Simulation summary

HSE06 predicts that the (100) surface plane of Zr2PdH2 [I4/mmm] (6.3 Å thick layer) has a computed energy band gap of 0.00 eV. HSE06 predicts that the (001) surface plane of BaCuSe2 [P4/nmm] (9.4 Å thick layer) has a computed energy band gap of 0.00 eV. HSE06 gives the (010) surface of Ba3LaO4 [C2/m] (3.8 Å film) a computed energy band gap of 0.00 eV. PBEsol predicts that the (100) surface of LaPtAuAl2 [P4/nmm] (8.7 Å film) has a computed energy band gap of 0.00 eV. PBEsol gives Zr3NbC2N2 [R-3m] a computed energy band gap of 0.00 eV. N12-SX gives the (11-20) surface plane of CsHgTlCl6 [P312] (13.7 Å thick layer) a computed energy band gap of 3.60 eV. HSE06 gives the (11-20) surface plane of VCo2Si3 [R3m] (3.7 Å thick layer) a computed energy band gap of 0.00 eV. PBEsol predicts that the (010) surface of SrAg2Te2 [C2/c] (8.8 Å film) has a computed energy band gap of 1.28 eV.